First-principles data

Ge2As2Se5 (space group P-3m1), Li on Ge's site by a hydrogen-like model (on r²SCAN+rVV10's band mass) (remark: a hydrogen-like estimate) → acceptor ionization energy ΔEA from the valence band edge 0.00 eV, min(ET − EV, EC − ET) for the deepest defect level 0.00 eV
forsterite (Mg2SiO4) (space group Pnma), Li on Mg's site by r²SCAN, against HSE06's band edges → acceptor ionization energy ΔEA from the valence band edge 1.85 eV, min(ET − EV, EC − ET) for the deepest defect level 1.85 eV